Computed values

At the r2SCAN level, Fe5Sn (Cmmm, #65) shows a perceptual lightness L* of 79, a CIE 1976 a* coordinate of 2, a yellowness (b*) of 4 and a chroma (C*_ab) of 4.

At the r²SCAN+rVV10 level, RbHgCdBr5 (C2/c, #15) shows a cell volume per atom of 33.6 A^3/atom.